Computed values

DFT-r2SCAN run on SrCo6O11 (P6_3/mmc) finished: bulk modulus = 225 GPa
DFT-r2SCAN run on LaCuTeS (P21/c) finished: bulk modulus = 65 GPa
DFT-r2SCAN run on Ba2IrO5 (Pnma) finished: bulk modulus = 90 GPa
DFT-r2SCAN run on MgAg4In (C2/m) finished: bulk modulus = 86 GPa
DFT-r2SCAN run on CuMnVO4 (Cmcm) finished: bulk modulus = 123 GPa
DFT-r2SCAN run on MgAl2O4 (Imma) finished: bulk modulus = 200 GPa [measured: MgAl2O4 (spinel, Fd-3m): bulk modulus 194 GPa (high-pressure structure study)]
r²SCAN+rVV10 run on VZn6 (Fm-3m) finished: bulk modulus = 95 GPa
DFT-r2SCAN run on Cu2CdGeSe2S2 (C2) finished: bulk modulus = 70 GPa
DFT-r2SCAN run on In3PTe3 (Pmn21) finished: bulk modulus = 31 GPa
DFT-r2SCAN run on ScPt2In (Fm-3m) finished: bulk modulus = 158 GPa
r²SCAN+U+rVV10 run on Ba16CdMn7I48 (P-1) finished: bulk modulus = 21 GPa
r²SCAN+rVV10 run on CuIn2AsSe2 (I-4m2) finished: bulk modulus = 63 GPa
r²SCAN+rVV10 run on Cs2ZnTe2 (Ibam) finished: bulk modulus = 18 GPa
DFT-r2SCAN run on Sc7Al8WF48 (R-3) finished: bulk modulus = 28 GPa
DFT-r2SCAN run on RbNaO (P4/nmm) finished: bulk modulus = 40 GPa
DFT-r2SCAN run on YTi4N5 (Immm) finished: bulk modulus = 255 GPa
DFT-r2SCAN run on Y15CrAu16 (Fm-3m) finished: bulk modulus = 93 GPa
DFT-r2SCAN run on ErNiGa2 (Cmcm) finished: bulk modulus = 107 GPa
r²SCAN+rVV10 run on Mg3Ga2Se6 (P1) finished: bulk modulus = 39 GPa
r²SCAN+rVV10 run on BaZn(BO3)F (P-6) finished: bulk modulus = 97 GPa
DFT-r2SCAN run on YRuSi2 (P2_1/m) finished: bulk modulus = 140 GPa
DFT-r2SCAN run on LaZn3As3 (Pnma) finished: bulk modulus = 70 GPa
r²SCAN+rVV10 run on Li6V2O7 (P-1) finished: bulk modulus = 113 GPa
r²SCAN+rVV10 run on As5Se8 (F-43m) finished: bulk modulus = 38 GPa